Computed values

compound, symmetry, method, result, observed
C7H4O3Pb, P21/c, r²SCAN+rVV10, average QTAIM atomic volume of Pb 25.7 Å3; average QTAIM atomic volume of H 6.9 Å3; average QTAIM atomic volume of C 9.6 Å3; average QTAIM atomic volume of O 14.5 Å3, -
Pt2MnSi, Cmcm, r2SCAN meta-GGA, ΔEf -0.73 eV atom⁻¹, -
sodium silver uranium chloride Na2AgUCl8, P2/m, r²SCAN+U, average QTAIM atomic volume of Na 10.0 Å3; average QTAIM atomic volume of Ag 23.0 Å3; average QTAIM atomic volume of U 17.4 Å3; average QTAIM atomic volume of Cl 34.3 Å3, -
yttrium nickel germanide Y3Ni11Ge4, P63/mmc, r2SCAN meta-GGA, orbital-resolved DOS at EF for Y 4d (eV⁻¹ per Y atom) 0.59; orbital-resolved DOS at EF for Ni 3d (eV⁻¹ per Ni atom) 0.87; orbital-resolved DOS at EF for Ge 4s (eV⁻¹ per Ge atom) 0.047; orbital-resolved DOS at EF for Ge 4p (eV⁻¹ per Ge atom) 0.47, -
barium yttrium aluminum selenide Ba2YAlSe5, P-1, r²SCAN+rVV10, per-atom electron population of the occupied Ba(5p) states 6.0; barycentre of the filled part of the Ba 5p band referenced to the valence band edge Ev -12.28 eV; per-atom electron population of the occupied Y(4d) states 1.8; per-atom electron population of the occupied Al(3p) states 1.8; per-atom electron population of the occupied Se(4p) states 5.0; barycentre of the filled part of the Se 4p band referenced to the valence band edge Ev -1.64 eV, -
Zr2Ni3, Fdd2, r2SCAN meta-GGA, modulus of rigidity (G) 38.4 GPa; modulus of elasticity in tension 107 GPa; Poisson coefficient 0.39; density ρ 7.92 g cm⁻³; bulk modulus 155 GPa; elastic anisotropy (universal index) 1.1, Zr2Ni3 (amorphous): density = 7.81 g/cm³
barium aluminum zirconium sulfide Ba2AlZrS5, Cmc21, r²SCAN+rVV10, computed Eg 0.00 eV, -
NiIr4Ga5, P4/mmm, r2SCAN meta-GGA, reflectivity (450 nm) 43 %; reflectivity (550 nm) 45 %; reflectivity (633 nm) 50 %; reflectivity (650 nm) 51 %, -